| formula | space group | case | method | remark | change in relaxed ideal work of fracture per Pb atom (energy at the new surface minus that in the bulk, negative if embrittling) [eV] | relative shift of the relaxed separation work from the pure-crystal value [%] |
|---|---|---|---|---|---|---|
| Ir | Fm-3m | brittle cleavage along a (111) sheet of Pb solutes occupying Ir lattice sites, 3.91 Pb per nm² or 1 per 4 primitive cells of the plane, neutral cell, cut between atomic planes 2.22 Å apart | PBEsol on rescaled r2SCAN geometries | the same calculation in r2SCAN missed its lab check | -3.24 | -38.4 |